Computed values

Formula	Symmetry	System	Functional	Remark	Lattice thermal conductivity at 300 K (1e17 defects/cm³) [W/(m K)]	Lattice thermal conductivity at 300 K (1e18 defects/cm³) [W/(m K)]	Lattice thermal conductivity at 300 K (1e19 defects/cm³) [W/(m K)]	Lattice thermal conductivity at 300 K (1e20 defects/cm³) [W/(m K)]
4H-SiC	P63mc	La on C's site, 4H polytype, hexagonal (h) C site, charge -1, La relaxed off the site, no free-carrier scattering, averaged over directions	r2SCAN + T-matrix and Boltzmann transport	this method missed its lab check on dopants that give free carriers; the defect's scattering is probably a little low	422	386	274	113